Calculated properties

orthorhombic NaAuSn (space group Pnma, #62), r2SCAN structure, axes b < a < c by LAK + Boltzmann transport with a constant mean free path (remark: the same calculation in r2SCAN missed its lab check) -> apparent carrier conc. n_Hall at 295 K (from magnitude of avg. RH) 2.68 ×10²² cm⁻³, Hall-effect mobility at 295 K per nm of carrier mean free path 0.914 cm²/(V s)